First-principles data

crystal & symmetry & system & functional & remark & result \\
\hline
rhombohedral ScAuO$_{2}$ & R$\bar{3}$m & - & r2SCAN & - & m$_{e}$* 0.63 m_e \\
Mg8SeTe7 & Fmm2 & -1.5% biaxial strain in the (100) plane & HSE06 & - & m$_{e}$* 0.21 m_e \\
monoclinic AuPtO$_{2}$ & P2/m & -3% uniaxial strain parallel to [001] & HSE06 & - & calculated band gap 0.00 eV \\
hexagonal Sn$_{3}$Pd$_{2}$U & P6/mmm & - & LDA+SOC & not the ground state & N(E) within ~0.2 eV of E$_{F}$ 1.453 states/eV per atom; largest single-site spin moment (m$_{max}$) 2.084 μ_B; maximum on-site orbital magnetic moment (absolute value) 3.417 μ_B \\